Computed values

## Ti<sub>2</sub>Rh [I4/mmm]
PET-MAD-S 1.6 (machine-learned potential) results
cell volume per atom: 15.2 Å3/atom